DFT results

crystal, system, theory, remark, initial-state Ti 2p binding-energy shift caused by the defect (one atom 3.3 Å from the defect's centre) [eV], initial-state Hf 4f binding-energy shift caused by the defect (one atom 3.4 Å from the defect's centre) [eV], initial-state Ti 2p binding-energy shift caused by the defect (one atom 3.5 Å from the defect's centre) [eV]
monoclinic HfO2(001) slab contacted on both sides by TiN(111), "interstitial O (0.9 Å outside the electrode's outer plane; nearest its centre are O at 0.0 Å, Hf at 2.0 Å and Ti at 2.0 Å) in a stack", PBEsol on r2SCAN geometries, atoms' shifts narrowly missed their lab check; one small model of the interface, -0.01, 0.14, -0.02